Calculated properties

Formula, Case, Method, Remark, "Infrared intensity gained (per cell, as that of one line of the same height) [km/mol]"
bare Ru(0001), "gain peak (mostly the C-O stretch of CO bonded to Ni) in the infrared difference spectrum (after less before, reacting groups only, field normal to the surface, 20 cm-1 line width) of the step Ni(CO)4 → Ni(CO)3* + CO*, 1.0 nm² cell", r2SCAN+rVV10, not checked against measurements; the product may have lower forms, 350
H/Si(100)-(2×1) at 1 ML coverage (one H on each dimerized Si), "gain peak (mostly the C-C stretch of CH bonded to two C and Hf) in the infrared difference spectrum (after less before, reacting groups only, field normal to the surface, 20 cm-1 line width) of the step Si-H* + Hf(MeCp)2Me(OMe) → Si-Hf(MeCp)2(OMe)* + CH4, simulation cell of 1.2 nm²", r2SCAN+rVV10, not checked against measurements; the product may have lower forms, 5.6